Task: estimate the r2SCAN meta-GGA result for a neutral missing O atom in barium orthovanadate (#166) (O-rich growth conditions, 6c site at fractional coordinates (0, 0, 0.33)).
Answer: formation energy before relaxation 5.79 eV and ΔM_tot 0.0 Bohr magnetons

Q: What does r2SCAN meta-GGA give for a neutral missing Ca atom in Ca3Ag8 (#229) (at the Ca-rich extreme)?
A: The formation energy before relaxation is 2.01 eV and the ΔM_tot is 0.0 Bohr magnetons.

Q: What does r2SCAN meta-GGA give for a neutral B vacancy in Mg2B2O5 (P-1) (site 2i at 0.16 0.12 0.83, B-rich)?
A: The formation energy before relaxation is 11.37 eV and the ΔM_tot is 1 Bohr magnetons.

Task: estimate the r2SCAN meta-GGA result for a neutral missing Pd atom in LaPdAl3 (#107) (at the Pd-rich extreme).
Answer: formation energy before relaxation 2.89 eV and ΔM_tot 0.0 Bohr magnetons